Computed values

r2SCAN predicts that Zn<sub>2</sub>Au<sub>2</sub>Sc (I4/mmm) has a colour CIELAB (L*) of 80, a colour CIELAB (a*) of 6, a colour CIELAB (b*) of 1 and a colour CIELAB (C*) of 6.

r2SCAN gives AuIrRh<sub>2</sub> (P4/mmm) a colour CIELAB (L*) of 90, a colour CIELAB (a*) of -2, a colour CIELAB (b*) of 5 and a colour CIELAB (C*) of 5.

r2SCAN predicts that ZnCaGe (P-6m2) has a colour CIELAB (L*) of 78, a colour CIELAB (a*) of -5, a colour CIELAB (b*) of 7 and a colour CIELAB (C*) of 9.

r2SCAN gives Ca2Zn5Si3 (P-4m2) a colour CIELAB (L*) of 81, a colour CIELAB (a*) of 1, a colour CIELAB (b*) of -3 and a colour CIELAB (C*) of 3.

r2SCAN+rVV10 predicts that HfBiSe (C2/m) has a colour CIELAB (L*) of 73, a colour CIELAB (a*) of 1, a colour CIELAB (b*) of 4 and a colour CIELAB (C*) of 4.

r2SCAN gives Ga<sub>2</sub>Zn<sub>2</sub>Hf (Cmcm) a colour CIELAB (L*) of 78, a colour CIELAB (a*) of 1, a colour CIELAB (b*) of 0.00 and a colour CIELAB (C*) of 1.

r2SCAN gives Mg2Ni2Ge3 (C2/m) a colour CIELAB (L*) of 78, a colour CIELAB (a*) of 0.00, a colour CIELAB (b*) of 2 and a colour CIELAB (C*) of 2.

r2SCAN predicts that MoV<sub>12</sub>Si<sub>3</sub> (Pmmm) has a colour CIELAB (L*) of 82, a colour CIELAB (a*) of 1, a colour CIELAB (b*) of 1 and a colour CIELAB (C*) of 2.

r2SCAN predicts that Au<sub>3</sub>Cu<sub>4</sub> (I4/mmm) has a colour CIELAB (L*) of 86, a colour CIELAB (a*) of 2, a colour CIELAB (b*) of 9 and a colour CIELAB (C*) of 10.

r2SCAN predicts that Ir<sub>3</sub>La<sub>4</sub> (I-43d) has a colour CIELAB (L*) of 76, a colour CIELAB (a*) of 1, a colour CIELAB (b*) of -7 and a colour CIELAB (C*) of 7.

r2SCAN predicts that SnNi<sub>2</sub>As (Pmmn) has a colour CIELAB (L*) of 78, a colour CIELAB (a*) of 2, a colour CIELAB (b*) of 11 and a colour CIELAB (C*) of 11.

r2SCAN gives Y<sub>8</sub>CP<sub>3</sub>Se<sub>4</sub> (R-3m) a colour CIELAB (L*) of 57, a colour CIELAB (a*) of -6, a colour CIELAB (b*) of -3 and a colour CIELAB (C*) of 7.

r2SCAN+rVV10 predicts that InTe2Se (P21/m) has a colour CIELAB (L*) of 85, a colour CIELAB (a*) of 2, a colour CIELAB (b*) of 9 and a colour CIELAB (C*) of 9.

r2SCAN predicts that NbHf<sub>2</sub>Ca<sub>3</sub>N<sub>6</sub> (C2/m) has a colour CIELAB (L*) of 55, a colour CIELAB (a*) of -4, a colour CIELAB (b*) of -13 and a colour CIELAB (C*) of 14.

r2SCAN predicts that CoFe<sub>6</sub>Ge (R-3m) has a colour CIELAB (L*) of 79, a colour CIELAB (a*) of -1, a colour CIELAB (b*) of 6 and a colour CIELAB (C*) of 6.

r2SCAN predicts that Zn<sub>2</sub>PdIr<sub>2</sub>MgY<sub>3</sub> (Amm2) has a colour CIELAB (L*) of 79, a colour CIELAB (a*) of 2, a colour CIELAB (b*) of 2 and a colour CIELAB (C*) of 3.

r2SCAN predicts that In<sub>3</sub>WHf<sub>4</sub> (P4/mmm) has a colour CIELAB (L*) of 79, a colour CIELAB (a*) of 2, a colour CIELAB (b*) of 3 and a colour CIELAB (C*) of 4.

r2SCAN predicts that FeNiPt2 (P4/mmm) has a colour CIELAB (L*) of 84, a colour CIELAB (a*) of -1, a colour CIELAB (b*) of -1 and a colour CIELAB (C*) of 1.

r2SCAN gives InMg<sub>3</sub>Sc (R3m) a colour CIELAB (L*) of 83, a colour CIELAB (a*) of 3, a colour CIELAB (b*) of 7 and a colour CIELAB (C*) of 7.

r2SCAN predicts that Ba2AgTeO6 (Fm-3m) has a colour CIELAB (L*) of 35, a colour CIELAB (a*) of 48, a colour CIELAB (b*) of 8 and a colour CIELAB (C*) of 48.

r2SCAN gives Pt<sub>5</sub>Mg<sub>3</sub> (Pbam) a colour CIELAB (L*) of 84, a colour CIELAB (a*) of -1, a colour CIELAB (b*) of 3 and a colour CIELAB (C*) of 3.

r2SCAN gives IrRhV (Cmcm) a colour CIELAB (L*) of 85, a colour CIELAB (a*) of 0.00, a colour CIELAB (b*) of -2 and a colour CIELAB (C*) of 2.

r2SCAN gives Sr2Y2Ge2O (I4/mmm) a colour CIELAB (L*) of 67, a colour CIELAB (a*) of 2, a colour CIELAB (b*) of -9 and a colour CIELAB (C*) of 9.

r2SCAN gives Co<sub>4</sub>Mn<sub>3</sub>Sb (I4/mmm) a colour CIELAB (L*) of 76, a colour CIELAB (a*) of -5, a colour CIELAB (b*) of -5 and a colour CIELAB (C*) of 8.

r2SCAN gives Ni<sub>2</sub>CoFe (Cmmm) a colour CIELAB (L*) of 83, a colour CIELAB (a*) of 2, a colour CIELAB (b*) of 2 and a colour CIELAB (C*) of 2.

r2SCAN+rVV10 gives InLa<sub>2</sub>Se (Cmcm) a colour CIELAB (L*) of 69, a colour CIELAB (a*) of 1, a colour CIELAB (b*) of 9 and a colour CIELAB (C*) of 9.

r2SCAN gives AuCuPdLa (R3m) a colour CIELAB (L*) of 78, a colour CIELAB (a*) of 3, a colour CIELAB (b*) of 6 and a colour CIELAB (C*) of 6.

r2SCAN predicts that TaPd9Zn2 (P4/mmm) has a colour CIELAB (L*) of 85, a colour CIELAB (a*) of -3, a colour CIELAB (b*) of 4 and a colour CIELAB (C*) of 5.

r2SCAN gives Al<sub>3</sub>Au<sub>7</sub>Ca<sub>2</sub> (P2/m) a colour CIELAB (L*) of 85, a colour CIELAB (a*) of 3, a colour CIELAB (b*) of 15 and a colour CIELAB (C*) of 15.

r2SCAN gives Al<sub>5</sub>Ni<sub>4</sub>La<sub>2</sub> (Fmmm) a colour CIELAB (L*) of 77, a colour CIELAB (a*) of -1, a colour CIELAB (b*) of 2 and a colour CIELAB (C*) of 2.

r2SCAN gives Ti5Si2P (I4/mcm) a colour CIELAB (L*) of 76, a colour CIELAB (a*) of -2, a colour CIELAB (b*) of 3 and a colour CIELAB (C*) of 4.

r2SCAN gives Al<sub>2</sub>Zn<sub>7</sub>Sr<sub>3</sub> (R-3m) a colour CIELAB (L*) of 85, a colour CIELAB (a*) of 3, a colour CIELAB (b*) of 2 and a colour CIELAB (C*) of 3.